Q: What does optB88-vdW give for Br<sub>Te</sub> in Pd<sub>2</sub>Te<sub>3</sub> (space group R-3c, no. 167) (1 in 18)?
A: The mean density of states in a window of roughly ±0.4 eV centred on E<sub>F</sub> is 0.530 states/eV per atom.

Task: estimate the r2SCAN result for V<sub>Al</sub><sup>×</sup> in Al<sub>2</sub>Cu<sub>3</sub>Ti (space group P6<sub>3</sub>/mmc, no. 194) (48-atom cell).
Answer: mean density of states in a window of roughly ±0.4 eV centred on E<sub>F</sub> 0.477 states/eV per atom

Task: estimate the r2SCAN+rVV10 result for Mo<sub>V</sub> in V<sub>2</sub>BaP<sub>2</sub> (space group I4/mmm, no. 139) (1 in 10).
Answer: mean density of states in a window of roughly ±0.4 eV centred on E<sub>F</sub> 0.594 states/eV per atom

Q: What does WC give for rock-salt ZnS (space group Fm-3m, no. 225)?
A: The mean density of states in a window of roughly ±0.4 eV centred on E<sub>F</sub> is 0.310 states/eV per atom.

Task: estimate the vdW-DF result for a neutral C interstitial in Y6Rh5Ga (space group C2/m) (24-atom cell).
Answer: mean density of states in a window of roughly ±0.4 eV centred on E<sub>F</sub> 0.524 states/eV per atom

Q: What does r2SCAN+SOC give for Ir<sub>Pt</sub> in AlPt<sub>2</sub> (space group Fm-3m, no. 225) (1 in 16)?
A: The mean density of states in a window of roughly ±0.4 eV centred on E<sub>F</sub> is 0.342 states/eV per atom.

Task: estimate the mBEEF result for Pd substituting for Ru in Mg2RuPt9 (space group P4/mmm) (1 in 4).
Answer: mean density of states in a window of roughly ±0.4 eV centred on E<sub>F</sub> 0.890 states/eV per atom

Q: What does optB88-vdW give for a neutral As-on-P antisite (site 1 of 2) in TaNbAsP (space group P1) (24-atom cell)?
A: The mean density of states in a window of roughly ±0.4 eV centred on E<sub>F</sub> is 0.234 states/eV per atom.

Q: What does HSEsol give for Pb<sub>Ag</sub> in Al<sub>7</sub>Ag<sub>2</sub>La<sub>3</sub> (space group R-3m, no. 166) (1 in 8)?
A: The mean density of states in a window of roughly ±0.4 eV centred on E<sub>F</sub> is 0.293 states/eV per atom.

Q: What does r2SCAN+SOC give for Sn<sub>Sc</sub> in ScTe (space group P6<sub>3</sub>/mmc, no. 194) (25% Sn)?
A: The mean density of states in a window of roughly ±0.4 eV centred on E<sub>F</sub> is 0.611 states/eV per atom.

Q: What does LDA give for 1T-TaS<sub>2</sub> (space group P-3m1, no. 164)?
A: The mean density of states in a window of roughly ±0.4 eV centred on E<sub>F</sub> is 0.438 states/eV per atom.

Task: estimate the HSE06 result for V<sub>Hf</sub><sup>×</sup> in AlTi<sub>2</sub>HfN (space group Cmcm, no. 63) (30-atom cell).
Answer: mean density of states in a window of roughly ±0.4 eV centred on E<sub>F</sub> 0.444 states/eV per atom

Q: What does HSE06 give for CoIr<sub>2</sub>Zr (space group C2/m, no. 12) (remark: doubtful: a missing or small moment may come from starting with too little spin, or none)?
A: The mean density of states in a window of roughly ±0.4 eV centred on E<sub>F</sub> is 0.504 states/eV per atom.

Q: What does MS0 give for Au substituting for Nb in D022 NbAl3 (space group I4/mmm) (1 in 9)?
A: The mean density of states in a window of roughly ±0.4 eV centred on E<sub>F</sub> is 0.199 states/eV per atom.

Task: estimate the HSE06 result for W<sub>Zr</sub> in Ga<sub>4</sub>ZrSc (space group F-43m, no. 216) (1 in 4).
Answer: mean density of states in a window of roughly ±0.4 eV centred on E<sub>F</sub> 0.283 states/eV per atom

Task: estimate the HISS result for V<sub>Zn</sub><sup>×</sup> in ZnIrLa (space group Pnma, no. 62) (24-atom cell).
Answer: mean density of states in a window of roughly ±0.4 eV centred on E<sub>F</sub> 0.379 states/eV per atom

Task: estimate the HSE06 result for CoRuVSi<sub>3</sub> (space group R3m, no. 160).
Answer: mean density of states in a window of roughly ±0.4 eV centred on E<sub>F</sub> 0.391 states/eV per atom

Task: estimate the r2SCAN-L result for Ag<sub>Pt</sub><sup>×</sup> in Ag<sub>3</sub>Pd<sub>2</sub>Pt (space group P-3m1, no. 164) (36-atom cell).
Answer: mean density of states in a window of roughly ±0.4 eV centred on E<sub>F</sub> 0.585 states/eV per atom

Task: estimate the HISS result for Zr<sub>3</sub>Mg (space group Pmmn, no. 59).
Answer: mean density of states in a window of roughly ±0.4 eV centred on E<sub>F</sub> 0.735 states/eV per atom

Q: What does r2SCAN give for Cd<sub>Zn</sub> in ZnAu<sub>3</sub> (space group P-6m2, no. 187) (1 in 9) (remark: doubtful)?
A: The mean density of states in a window of roughly ±0.4 eV centred on E<sub>F</sub> is 0.360 states/eV per atom.

Task: estimate the LDA result for Cu substituting for Ni (site 2 of 4) in Pt3PdNi4 (space group P4mm) (25% Cu).
Answer: mean density of states in a window of roughly ±0.4 eV centred on E<sub>F</sub> 1.337 states/eV per atom, spin polarization P close to the Fermi level -34.80 %, net spin magnetic moment per cell 3.183 μ_B and max. atomic spin moment m<sub>s</sub> 0.756 μ_B

Q: What does r2SCAN+SOC give for Au<sub>7</sub>InGe<sub>2</sub> (space group I4/mmm, no. 139)?
A: The mean density of states in a window of roughly ±0.4 eV centred on E<sub>F</sub> is 0.351 states/eV per atom.

Task: estimate the HSE12 result for La<sub>Al</sub><sup>×</sup> in Al<sub>2</sub>La<sub>6</sub>O (space group Fm-3m, no. 225) (36-atom cell).
Answer: mean density of states in a window of roughly ±0.4 eV centred on E<sub>F</sub> 0.713 states/eV per atom

Q: What does vdW-DF give for Ti3NbAl12 (space group Im-3m)?
A: The mean density of states in a window of roughly ±0.4 eV centred on E<sub>F</sub> is 0.572 states/eV per atom.